First-principles data

crystal & symmetry & system & theory & remark & result \\
\hline
barium acetylide (BaC2) & C2/m & with the lattice vectors of CaC2 & PBEsol & doubtful: a control may not isolate what it is meant to, or may not be quite as described & minimum optical phonon frequency ω_min at the Γ point (imaginary modes negative) 50.21 1/cm; mean electronic dielectric constant ε∞ 6.386 \\
GaAl2B2N5 & Imm2 & - & r2SCAN & - & calculated Eg (direct) 3.527 eV \\
SnInAu & P63mc & - & r2SCAN & - & DOS near EF (about ±0.2 eV) 0.418 states/eV per atom; intraband plasma frequency ωp (isotropic average) 7.058 eV; intraband plasma frequency ωp (E ∥ ab) 7.335 eV; ωp ∥ c 6.468 eV; directionally averaged resistivity–mean free path product 10.32 10⁻¹⁶ Ω m²; basal-plane ρλ 9.847 10⁻¹⁶ Ω m² \\
K2TiCl2I4 & C2/m & - & HSE06 & - & calculated Eg (direct) 1.844 eV; reciprocal of the direction-averaged inverse hole effective mass 0.897 m_0 \\
Zn4SnSiO8 & F-43m & - & HSE06 & doubtful & reciprocal of the direction-averaged inverse hole effective mass 2.338 m_0 \\
AlLiSe2O8 & C2/m & - & r2SCAN & - & electron effective mass m* 0.58 m_0 \\
AlCdSbSe & R3m & - & HISS & - & calculated band gap 1.54 eV \\
CrS2 & Pa-3 & - & MACE-MPA-0 (machine-learned potential) & without LO-TO splitting & highest Γ-point phonon frequency 283 1/cm \\
Nb2AsP & Imm2 & - & BEEF-vdW & - & DOS near EF (about ±0.2 eV) 0.189 states/eV per atom; mean Fermi velocity ⟨vF⟩ 3.224 10⁵ m/s \\
In3Al2P4As & R3m & - & r²SCAN+D4 & - & volume 23.9 Å³/atom \\
LiAgSrGe2 & I-4m2 & - & HSE06 & - & formation energy per atom -0.42 eV atom⁻¹ \\
In2Ga2S5Se & C2 & -4.5% uniaxial strain along [100], other dimensions held & PBEsol & - & calculated Eg (direct) 0.447 eV \\